DFT results

GePt2Si(1 0 0) (space group Pmma, No. 51) (slab thickness = 7.3 Å) was studied in DFT (PBE) (remark: doubtful: it includes the strain energy of another functional's geometry), where its γ_surf equals 0.6 J/m^2.